Task: estimate the SCAN+rVV10 result for Al2Co in P4/mmm (remark: doubtful: it includes the strain energy of another functional's geometry).
Answer: formation energy per atom -0.4 eV/atom

Q: What does DFT-HSE06 give for CdCu2S2Se2Ti in C2?
A: The calculated lowest direct bandgap is 1.760 eV.

Task: estimate the DFT-r2SCAN result for tetragonal platinum(II) sulfide.
Answer: lowest Γ-point phonon frequency excluding acoustic modes (imaginary reported as negative) 108.8 cm^-1, κ_l,avg (300 K) 74.03 W/(m·K), lattice thermal conductivity perpendicular to the c axis at 300 K 76.35 W/(m·K), c-axis component of the lattice thermal conductivity tensor at 300 K 69.38 W/(m·K) and Tr(κ_L)/3 at 300 K with zero isotopic mass variance 77.83 W/(m·K)

Q: What does r2SCAN+SOC give for GePb3Ti8 in Imm2?
A: The electronic density of states near the Fermi level (within about 0.4 eV) is 0.895 states/eV per atom.